Computed values

formula & space group & theory & modulus of elasticity in shear [GPa] & Young's modulus [GPa] \\
\hline
AgNb3O8 (silver niobium oxide) & Ibam & r2SCAN & 53 & 145 \\
BaBi3 & Pm-3m & r²SCAN+rVV10 & 18 & 48 \\